Simulation summary

| crystal | system | functional | remark | base-10 logarithm of the unimolecular rate constant from the adsorbed state in s⁻¹ at 250 °C |
|---|---|---|---|---|
| amorphous SiO2 with 4.1 OH per nm² | reaction O-[C3H9Si]* + CoCp2 → O-Co(C5H5)* + [C3H9Si]C5H5 (CoCp2 = bis(cyclopentadienyl)cobalt) at a full inhibitor layer of (dimethylamino)trimethylsilane (bound by SiMe3(NMe2) + H* → SiC3H9* + C2H7N; 2.8 per nm²), 1.45 nm² cell, gas at 10 Pa | transition-state theory on HSE06-D3(BJ)//r2SCAN+rVV10 | not checked against measurements; from a constrained structure, not a true saddle; one patch of a glass that a learned potential made; the slab has a lower form; with estimated vibrations | -25.3 |